DFT results

LDA run on Mg-Sc-Au compound Mg2Sc2Au (I4/mmm, tetragonal) finished: DOS within ~0.2 eV of E_F = 1.003 states/eV per atom, VRH shear modulus G = 35.56 GPa, Hill-averaged Young's modulus = 91.27 GPa, C11 = 108.3 GPa, C12 = 53.78 GPa, C13 = 58.79 GPa
HSE run on niobium tantalum vanadium germanide Nb2TaVGe2 (Immm, orthorhombic) finished: E_f = -0.53 eV atom⁻¹
HSE run on zirconium molybdenum tungsten oxide ZrMoWO8 (Cm, monoclinic) finished: calculated minimum direct band gap = 4.284 eV
r²SCAN run on beryllium cadmium oxide BeCd5O6 (P3m1, trigonal) finished: effective mass of electrons = 0.11 mₑ
GGA-PBEsol run on Pd-Ga compound Pd5Ga (Pmmn, orthorhombic) finished: E_f = -0.33 eV atom⁻¹
GGA-PBEsol run on LiNbRuSi (F-43m) (remark: doubtful: the gap is so narrow that the bands may be inverted) finished: effective mass of electrons = 0.30 mₑ
PET-OMAD-S (machine-learned potential) run on TaNbC2 (C2/m), C2/m order finished: atomic volume = 11.0 Å³ per atom
HSE run on W-Ru-Zn compound WRu2Zn (P4/mmm, tetragonal) finished: calculated band gap E_g = 0.00 eV